DD-PBE0 on HSE06 geometries run on 4H-SiC, Os_Si defect, 4H polytype, charge +1, spin 1/2, on the quasi-cubic site of Si, about Cs symmetry, nucleus: Si with 4 C at 1.87 to 1.91 Å, 3.11 Å from the atom with the most spin, mean of 4 alike (remark: the isotropic part lacks core polarization) finished: ²⁹Si isotropic hyperfine coupling constant = -28.5 MHz, anisotropic part b of the silicon-29 hyperfine interaction (where A∥ = a + 2b) = -3.97 MHz